Simulation summary

The recoil ejection of AlF from the surface of (111)-oriented aluminum with 7.3 × 10¹⁴ fluorine atoms/cm² added to its bare surface (whole AlF group kicked along the outward surface normal, 3 Al–F bonds to the surface, group's Al atom 1.58 Å below the topmost atom, 0.83 nm² cell, 0 K) was studied in r²SCAN, where its mean length of its Al-F bonds to the surface (before the kick) equals 1.72 Å, its Al-F bond length within the group (before the kick) equals 1.63 Å, its total Bader charge of the group (before the kick) equals 1.69 e, its Bader charge of the kicked Al (before the kick) equals 2.52 e and its mean Bader charge of the F bonded to it (before the kick) equals -0.92 e.
An In atom (neighbours O at 2.04, 2.06, 2.18, 2.19 and 2.22 Å; nearest metal Zn at 3.12 Å; 2.68 Å from the defect) at interstitial H (charge +1; as a hydroxyl; nearest metals Zn at 2.5 Å, In at 2.7 Å, Zn at 2.7 Å, In at 2.8 Å and In at 3.5 Å) in In-Ga-Zn oxide (amorphous, 2:1:2 metal atomic ratio) was studied in r²SCAN (remark: such values missed their lab check, which had only other elements; a learned potential made the glass; includes a lasting rearrangement of the glass), where its quadrupole coupling C_Q of ¹¹⁵In equals -223 MHz and its field-gradient asymmetry η equals 0.27.
ZrO$_{2}$ in the monoclinic P21/c phase, Y substituting on 3.12% of cation sites and Cl on 1.56% of anion sites (fully relaxed, single Zr$_{31}$YO$_{63}$Cl SQS) was studied in GGA-PBEsol (remark: not checked against measurements), where its computed band gap (counting any defect levels) equals 3.60 eV.
The band of the bend of OH bonded to Hf and Sn (mixed with the Sn-O stretch of OH bonded to Hf and Sn; the lower in wavenumber of 2 such; one mode per cell) at the reacting site after the step Sn-O-H* + HfCl4 → Sn-O-HfCl3* + HCl (earlier: SnCl4 binds at O-H and loses Cl as HCl, then H2O replaces the grafted group's Cl with OH, releasing HCl (three times)) on α-cristobalite SiO$_{2}$(101) with a single-silanol density of 4.9 nm⁻² (cell area 1.6 nm²) was studied in rev-vdW-DF2 (remark: such values missed their lab check in r2SCAN+rVV10; the product may have lower forms; less sure, as it couples to atoms that were held), where its harmonic wavenumber equals 425 cm-1.